polar o-phase (Pca21) HfO2 (111) film with 5 layers of metal ions and vacuum on both sides, polar axis c, with 4 H2O taken up on each face per 45 Å² cell / one-shot HSE06 on r2SCAN+rVV10 orbitals and geometries (remark: not checked against measurements) / polymorph energy of the bulk from which the slab was cut, measured from the monoclinic (P21/c) bulk: 71.9 meV per cation
slab model of the tetragonal Hf0.5Zr0.5O2 (001) surface (P42/nmc, free-standing, 6 cation layers), indexed on a 3.6 × 3.6 × 5.2 Å cell, Hf and Zr in alternate planes, with 1 × (O replaced by 2 Cl) on each face per 26 Å² cell / PBEsol on r2SCAN+rVV10 geometries (remark: not checked against measurements) / polymorph energy of the bulk from which the slab was cut, measured from the monoclinic (P21/c) bulk: 106.7 meV per cation
free-standing (100) slab of antipolar orthorhombic (Pbca) ZrO2 with 5 cation layers, indexed on a 10.1 × 5.3 × 5.1 Å cell, bare / r2SCAN+rVV10 (remark: not checked against measurements) / polymorph energy of the bulk from which the slab was cut, measured from the monoclinic (P21/c) bulk: 21.0 meV per cation